Calculated properties

At the r2SCAN+rVV10 level, the etch step *Ga + *NH + HCl(g) + H2O(g) → *Ga-Cl + *NH-H + H2O(g) (HCl splitting its H-Cl bond over Ga and NH, with H2O as the proton's relay) on GaN(10-10) with coadsorbed OH (one on each surface Ga) and H (one on each surface N) (0.99 nm² cell) (remark: charges from the smooth valence density) shows a QTAIM charge of the reacting Ga atom in the transition state of 1.72 e, a QTAIM charge of the reacting N atom in the transition state of -1.59 e, a QTAIM charge of the reacting Cl atom in the transition state of -0.73 e and a QTAIM charge of the reacting O atom in the transition state of -1.32 e. According to DFT-r2SCAN, an O atom (bonded to 3 In; 2.73 Å from the defect) at interstitial H (charge -1; as H on metal; nearest metals In at 1.9 Å, In at 2.0 Å, Ga at 2.8 Å, Ga at 3.0 Å and In at 3.1 Å) in amorphous In-Ga-Zn-O (In:Ga:Zn = 10:1:1) (remark: not checked against measurements; a learned potential made the glass; usually not the lowest form at this charge; without the cell's charged background, about 0.2 eV higher per unit of positive charge; with the core hole its sign may differ) has an initial-state chemical shift of the O 1s binding energy from its mean in the defect-free film of 0.28 eV and an O 1s binding energy shift in the initial-state approximation, relative to the same atom without the defect of -0.24 eV. According to ωB97X-D3(BJ), the BBr2 + HBr abstraction channel of the gas-phase H + BBr3 reaction has a r(H–Br) for the bond formed in the second product of 1.42 Å and a Mayer's bond order for the new hydrogen-bromine bond in the second-listed product of 0.99. At the DFT-HSE06 level, interstitial H in amorphous In-Ga-Zn oxide (In:Ga:Zn = 4:2:3) (mean over sites, Fermi level at the conduction band minimum, against ½H2) (remark: a learned potential made the glass; not checked against measurements) shows an energy required to form the defect in charge state +1 of -0.82 eV and an E_form at charge -1 (only hydride sites included at charge -1) of 1.22 eV. According to DFT-r2SCAN, an In atom (bonded to 5 O; to 6 O without the defect; 3.43 Å from the defect) (the higher in coupling of 2 such) at interstitial H (charge -1; as a hydroxyl; nearest metals Zn at 2.4 Å, Zn at 2.4 Å, Zn at 2.4 Å, Zn at 2.9 Å and Zn at 3.0 Å) in amorphous InGaZnO4 (remark: such values missed their lab check, which had only other elements; a learned potential made the glass; metals trap two of the electrons, and in HSE06 such forms are almost never as stable as charge +1; includes a lasting rearrangement of the glass) has a nuclear quadrupole interaction constant C_Q(¹¹⁵In) of 272 MHz and an EFG tensor asymmetry of 0.27. According to rev-vdW-DF2//r2SCAN+rVV10, the reaction Ga(acac)2* + F* → Ga vacancy + GaF(acac)2(g) at a top Ga atom (originally bonded to 3 F and 2 O) on fluorinated β-Ga2O3(010), with 11.6 F per nm² (1.37 nm² cell) (remark: not checked against measurements; a state may be metastable; the surface is metastable, as it has a lower form) has a ΔE_des of the etch product of 4.07 eV. According to r2SCAN on r2SCAN+rVV10 geometries, a surface O atom (bonded to 2 La, and to Hf of the adsorbate; 0.9 Å above the adsorbate-free surface's top heavy atom) beside the adsorbed product of the step HfCl4 → HfCl3* + Cl* on bare hexagonal La2O3(0001) (coverage 0.83 per nm²) (remark: the product may have lower forms; a little less sure, as it converged slowly) has a Bader charge on core-ionised O, counting the hole's positive charge of -0.78 e. According to rev-vdW-DF2, PFO(ads) → PO(ads) + F(ads) on the Ir(111) surface has a P-F separation at the saddle point for the dissociating bond of 2.31 Å, a ν_imag of the transition state (magnitude, slab frozen) of 192 1/cm, a Bader charge on the adsorbate in the transition state (net) of -0.33 e and a ZPE correction to the forward barrier of -0.04 eV. At the binary-encounter-Bethe (BEB) theory on Hartree-Fock orbitals with an ωB97M-V threshold level, gaseous B(OMe)3 (name: trimethoxyborane) (remark: not checked against measurements) shows a maximum total electron ionization cross section σ_max of 14.2 Å² and an electron ionization (EI) cross-section peak energy of 86 eV. According to optB88-vdW//r2SCAN+rVV10, bis(ethylcyclopentadienyl)ruthenium adsorbed on a full inhibitor layer of (dimethylamino)trimethylsilane (bound by SiMe3(NMe2) → SiC5H14N* + ½ H2; 2.0 per nm²), less one molecule per cell, on bare molybdenum(110) (1.54 nm² cell) (remark: not checked against measurements) has an adsorption energy for molecular (undissociated) adsorption, negative if favorable of -2.69 eV. According to rev-vdW-DF2, an ordered monolayer of the phosphonic acid C4H11O3P (R-PO(OH)2 → RPO3* + H2, R = butyl) on (111) face of bare copper (4.55 molecules per nm², 1 per cell) (remark: this kind of calculation missed its lab check; such tilts were far too large) has a chain tilt angle from the surface normal of 41 deg. At the DFT-r2SCAN level, Si on Al's site in wurtzite AlN in P63mc (charge +1) shows a Si off-centering distance d_off of 0.01 Å.